First-principles data

| Formula | Symmetry | Method | Remark | Result |
|---|---|---|---|---|
| CaFe2O4-type Gd₂BaO₄ | - | HSE | without scattering by spins | lattice thermal conductivity along a at 300 K by the Boltzmann equation in HSE06 2.96 W/(m K); lattice thermal conductivity along b at 300 K by the Boltzmann equation in HSE06 6.48 W/(m K); lattice thermal conductivity along c at 300 K by the Boltzmann equation in HSE06 2.56 W/(m K); mean lattice thermal conductivity with one isotope of each element at 300 K by the Boltzmann equation in HSE06 4.03 W/(m K); lattice thermal conductivity in its best direction at 300 K by the Boltzmann equation in HSE06 6.48 W/(m K) |
| PtPdS₂ | P4₂/m | HSE | - | lattice thermal conductivity along a at 300 K by the Boltzmann equation in HSE06 32.17 W/(m K); lattice thermal conductivity along b at 300 K by the Boltzmann equation in HSE06 32.17 W/(m K); lattice thermal conductivity along c at 300 K by the Boltzmann equation in HSE06 24.47 W/(m K); free path beyond which half of the heat is carried at 300 K by the Boltzmann equation in HSE06 184.3 nm; mean lattice thermal conductivity with one isotope of each element at 300 K by the Boltzmann equation in HSE06 32.39 W/(m K); share of the heat-carrying phonons' scattering that is by four-phonon collisions at 300 K by the Boltzmann equation in HSE06 10.0 % |
| ScHO | R3̄m | HSE | - | lattice thermal conductivity along a at 300 K by the Boltzmann equation in HSE06 8.52 W/(m K); lattice thermal conductivity along b at 300 K by the Boltzmann equation in HSE06 8.52 W/(m K); lattice thermal conductivity along c at 300 K by the Boltzmann equation in HSE06 6.79 W/(m K); free path beyond which half of the heat is carried at 300 K by the Boltzmann equation in HSE06 22.5 nm; mean lattice thermal conductivity with one isotope of each element at 300 K by the Boltzmann equation in HSE06 7.95 W/(m K); share of the heat-carrying phonons' scattering that is by four-phonon collisions at 300 K by the Boltzmann equation in HSE06 6.0 % |
| GaCrVO4Cl | P-1 | HSE | without scattering by spins | lattice thermal conductivity along a at 300 K by the Boltzmann equation in HSE06 36.76 W/(m K); lattice thermal conductivity along b at 300 K by the Boltzmann equation in HSE06 11.43 W/(m K); lattice thermal conductivity along c at 300 K by the Boltzmann equation in HSE06 7.79 W/(m K); mean lattice thermal conductivity with one isotope of each element at 300 K by the Boltzmann equation in HSE06 18.59 W/(m K); lattice thermal conductivity in its best direction at 300 K by the Boltzmann equation in HSE06 36.76 W/(m K) |